Calculated properties

At the HSE level, interstitial hydrogen in low-density amorphous InGaZnO4 (4.75 g/cm³) (168-atom supercell, sample 8, EF at the CBM, referenced to ½H2) (remark: a learned potential made the glass; not checked against measurements) shows a formation energy at the most stable site in charge state +1 of -1.33 eV and a minimum formation energy across sites in the -1 charge state, excluding non-hydride configurations at -1 of 0.27 eV.
At the HSE06 (relaxed in HSE06) level, H_i defect in amorphous In-Ga-Zn oxide, cation ratio In:Ga:Zn = 3:2:1 (174-atom supercell, sample 5, EF at the CBM, referenced to ½H2) (remark: a learned potential made the glass; not checked against measurements; includes a lasting rearrangement of the glass) shows a defect formation energy at the lowest-energy site (q = -1, OH beside two trapped electrons) of 0.11 eV.
At the DD-PBE0 level, amorphous indium gallium oxide (In:Ga = 2:1 in atomic ratio) with interstitial hydrogen (180-atom supercell, sample 2, EF at the CBM, referenced to ½H2) (remark: a learned potential made the glass; not checked against measurements; includes a lasting rearrangement of the glass) shows a defect formation energy at the lowest-energy site (q = -1, OH beside two trapped electrons) of 0.31 eV.
According to HISS, amorphous indium gallium oxide (In:Ga = 1:2 in atomic ratio) with interstitial hydrogen (180-atom supercell, sample 1, EF at the CBM, referenced to ½H2) (remark: a learned potential made the glass; not checked against measurements; includes a lasting rearrangement of the glass) has a defect formation energy at the lowest-energy site (q = -1, OH beside two trapped electrons) of -0.60 eV.